Computed values

amorphous Ti35Si22N43 (a-Ti35Si22N43), non-spin-polarized; PBEsol on rescaled r2SCAN cells (remark: not checked against measurements; a learned potential made the glass); material density: 4.05 g/cc
β-silicon nitride, Si(N)-Al(Si) pair, charge +4, Cs symmetry, local vibrational mode: the highest of 3, mostly of atoms other than the defect's Al, in a phonon gap; r²SCAN; kinetic energy distribution (KED) fraction for the more strongly contributing of 2 N atoms located 1.98 Å from the defect Al: 0.20; fractional contribution to the mode's kinetic energy from the smaller contributor of 2 nitrogen atoms 1.98 Å from the defect's aluminum: 0.19; fraction of the mode's kinetic energy on a nearby N atom: 0.19; fraction of the mode's kinetic energy on a nearby Si atom: 0.08; squared amplitude of the normalised mass-weighted eigenvector on one N atom at a distance of 1.82 Å from the defect Al: 0.03